Computed values

compound & space group & functional & E$_f$ [eV per atom] \\
\hline
CoNiGeSi & Pmc21 & r²SCAN+rVV10 & -0.31 \\